crystal  symmetry  case  method  remark  result  measured
SnSb2S2Te2  R3m, #160  two-dimensional (2D) nanosheet, 2-layer slab  rev-vdW-DF2  doubtful  electron affinity 4.30 eV  -
MnFeCo2  P4mm  (110) surface, 6.9 Å film  r2SCAN  -  net magnetic moment 2.52 μB per atom  -
ordered Hf0.5Zr0.5Si0.5Ge0.5O4  P2, #3  -  PBE  -  mean electron effective mass 0.68 electron masses  -
Ag4CuAl5  P-6m2, #187  substitutional Cd impurity at the Ag site (site 1 of 2), with 25% cadmium  PBEsol  -  lattice constant a 2.871 Å; lattice constant c 22.84 Å; mean distance from the doped site to its 12 nearest neighbours 3.012 Å; change in volume per atom 3.906 %  -
delta-Al3Ni2  P-3m1, #164  neutral Al vacancy (6-fold site), supercell of 30 atoms, under nickel-rich conditions  PBE  -  formation energy 1.80 eV  -
rock salt TaC  Fm-3m, #225  (001)-oriented surface, 11.1 Å thick layer  PBE  doubtful: it includes the strain energy of another functional's geometry  surface energy 1.54 J/m²  TaC (phase not stated): mean surface energy 1.29 J/m² (1373 K)
hcp Y  -  (0001)-oriented surface, 11.1 Å thick layer  LDA  -  work function 2.72 eV  Y (hcp, P63/mmc): work function 3.1 eV (polycrystal)
ordered Sn0.25Si0.75O2  Pmmm, #47  -  PBEsol  -  computed widest gap near the Fermi level 3.060 eV; computed gap between filled and empty levels 3.060 eV  -